First-principles data

Within LDA (VWN), a 2D form of PtHfS4 [P2/m, no. 10] (3 layers) (remark: doubtful: the cells may differ in a second way, such as a distortion that only some of them made, so their differences needn't come from the stated change) is found to have a mean electron mass of 0.42 m_e.

Within DFT (PBE), neutral antisite Al on the Cu sublattice in copper dialuminide (CuAl2) [Cmmm, no. 65] (36-atom cell) is found to have a density of states within about 0.4 eV of the Fermi level of 0.343 states/eV per atom.

ZnBe3Te4 [R3m, no. 160] was studied in PBE0, where its calculated widest gap near the Fermi level equals 3.085 eV and its calculated gap between filled and empty levels equals 3.085 eV.

The (11-20) surface of TiNbCN [P3m1] (8.9 Å film) was studied in DFT (PBEsol), where its work function equals 3.69 eV.

Within DFT (PBE), a 2D form of H2Al2SO3 (remark: doubtful) is found to have an ionization energy of 2.94 eV.

Within DFT (PBE), a Hf-for-Nb substitution in NbTaC2 [P-3m1, no. 164] (1 in 8) is found to have a substitution energy of -0.51 eV.

A Sb-for-Te substitution (next to 3 W) in WSnTe4 [P-6m2, no. 187] (25% Sb) was studied in r2SCAN meta-GGA, where its density of states within about 0.4 eV of the Fermi level equals 0.697 states/eV per atom.

WTiCN [P3m1, no. 156] was studied in MACE-MPA-0 (machine-learned potential), where its bulk modulus equals 294 GPa.

Within HSE06@PBE, Ag substituting for Si (6-fold site) in SnSi3O8 [Immm] (1 in 12) is found to have a calculated widest gap near the Fermi level of 2.949 eV, a calculated gap between filled and empty levels of 1.359 eV, a net spin moment of the cell of 1 μB and a largest spin moment on one atom of 0.399 μB.

The (100) surface of lithium metahafnate (Li2HfO3) [C2/m, no. 12] (18.7 Å film) was studied in DFT-LDA, where its surface energy equals 0.72 J/m2.

A neutral Al vacancy in In3AlO6 [R3] (40-atom cell, from the pure elements) was studied in PET-OMat-S (machine-learned potential), where its defect formation energy equals 11.95 eV.

the TaScGe4(110) surface [F222, no. 22] (6.7 Å film) was studied in DFT (PBE), where its work function equals 4.41 eV.

Within DFT (PBE), Sn substituting for Al (site 2 of 2) in GaAlAs2 [P3m1] (1 in 8) is found to have a calculated gap between filled and empty levels of 0.000 eV.

the MnVB2(010) surface [Amm2, no. 38] (4.5 Å film) was studied in DFT (PBEsol) (remark: doubtful), where its calculated band gap equals 0.00 eV.

the Al3AsSb2(010) surface [Imm2, no. 44] (19.0 Å film) was studied in PET-OMat-S (machine-learned potential), where its surface energy equals 0.54 J/m2.

Within SevenNet-l3i5 (machine-learned potential), a neutral native Se interstitial in rock-salt calcium monoselenide (32-atom cell, Se-rich) (remark: doubtful) is found to have a defect formation energy of 2.04 eV.